Simulation summary

| crystal | symmetry | case | functional | electron band mass [m_0] |
|---|---|---|---|---|
| GeSi2O6 | C222 | at 3 GPa | DFT-LDA | 0.84 |